DFT results

Compound & Space group & System & Functional & Average Mössbauer isomer shift (IS) referenced to CaSnO$_{3}$ or SnO$_{2}$ [mm/s] \\
\hline
Ca9 O2 Sn3 & P$\bar{3}$m1 & Sn-119 Mossbauer data & r2SCAN & 1.68 \\